{"compound": "Si: the Si(001) surface with 1 N, 3 P and 2 H added, and 3 Si removed, structure 87fc09", "method": "PBEsol", "energy difference ΔE with respect to the starting configuration [eV]": -0.28}
{"compound": "HfO2: polar orthorhombic HfO2 with 2 Si and 2 H added, and 2 Hf removed, structure 1712ac", "method": "PBEsol", "energy difference ΔE with respect to the starting configuration [eV]": -2.15}
{"compound": "SiO2: α-quartz with 1 Ge and 3 O added, and 1 Si removed, structure 1c50db", "method": "r²SCAN", "energy difference ΔE with respect to the starting configuration [eV]": -0.74}